Within PBEsol on r2SCAN+rVV10 geometries, an unsupported (111) nanosheet comprising 6 cationic layers of orthorhombic Pca21-ZrO2 (polar axis along c, 1×2 cell of 92 Å² with 2 Al on Zr sites in the middle layers, 1 O vacancy, and 2 each of OH⁻ added on the positive face and H⁺ on the negative face) (remark: not checked against measurements) is found to have an Al incorporation energy with corundum as the source and monoclinic ZrO2 as the sink of 1.530 eV per Al.